Computed values

compound	case	theory	remark	result
hydroxylated α-cristobalite SiO2(101) surface with a single-silanol density of 4.9 OH/nm²	etch step (*O)2(*S)SiF + HF(g) + H2O(g) → (*O)(*S)SiF2 + *OH + H2O(g) (HF breaking the Si-O back bond, with H2O as the proton's relay; S in place of one of the site's O neighbours), in-plane supercell area: 1.63 nm2	ωB97M-V//r2SCAN+rVV10	not checked against measurements	co-adsorption energy of both molecules before reaction (negative if bound) -1.13 eV; overall reaction energy, separated reactants to separated products 0.10 eV; best-site net reaction energy including product desorption, relative to the separated reactants -0.29 eV; final-state energy before desorption, relative to the separated reactants -0.29 eV
β-Si3N4(0001) (NH2: 6.0 nm⁻², NH: 6.0 nm⁻²)	etch step (*N)2(*NH)Ti(NH2) + HF(g) + H2O(g) → (*N)2(*NH)TiF + H2O(g) + NH3(g) (HF replacing NH2, with H2O as the proton's relay; Ti in place of the reacting Si atom), lateral cell size: 1.50 nm²	RPBE//r2SCAN+rVV10	not checked against measurements	co-adsorption energy of the two reactant molecules (negative if bound) -0.73 eV; overall reaction energy (isolated reactants to isolated products) -1.47 eV; adsorbed product complex energy with respect to the isolated reactants -1.68 eV; E_des (both gaseous products together) 0.20 eV
Si(111):CH3 (one CH3 bound to each first-layer Si)	etch step (*Si)3Si(CH3) + H2O(g) + H2O(g) → (*Si)3Si(OH) + CH4(g) + H2O(g) (H2O replacing CH3, with a second H2O as the proton's relay), lateral cell size: 1.15 nm²	rev-vdW-DF2//r2SCAN+rVV10	not checked against measurements	co-adsorption energy of the two reactant molecules (negative if bound) -0.45 eV; overall reaction energy (isolated reactants to isolated products) -0.88 eV; adsorbed product complex energy with respect to the isolated reactants -1.24 eV; E_des (both gaseous products together) 0.37 eV
Si0.5Ge0.5(100) (2×1) reconstruction with one H on each atom of the dimers	etch step (*Ge)2SiF2 + HF(g) + H2O(g) → (*Ge)SiF3 + *GeH + H2O(g) (HF breaking the Si-Ge back bond, with H2O as the proton's relay; once the site has reacted with 1 HF), initial Si site coordination: 2 F at 1.60/1.60 Å + 2 Ge at 2.37/2.37 Å, A_cell = 1.22 nm²	ωB97M-V//r2SCAN+rVV10 with a CCSD(T) cluster correction	not checked against measurements; one random arrangement of the alloy	co-adsorption energy of both molecules before reaction (negative if bound) -0.76 eV; overall reaction energy, separated reactants to separated products -1.11 eV; final-state energy before desorption, relative to the separated reactants -1.22 eV; desorption energy of the product molecule 0.11 eV
Ge(111), with one H on each top Ge atom	etch step (*Ge)3GeF + HF(g) + HF(g) → (*Ge)2GeF2 + *GeH + HF(g) (HF breaking the Ge-Ge back bond, with a second HF as the proton's relay), 1.25 nm² cell	HSE06-D3(BJ)//r2SCAN+rVV10	not checked against measurements	co-adsorption energy of the two reactant molecules (negative if bound) -0.86 eV; overall reaction energy (isolated reactants to isolated products) 0.45 eV; adsorbed product complex energy with respect to the isolated reactants 0.08 eV; desorption energy E_des of the volatile product 0.37 eV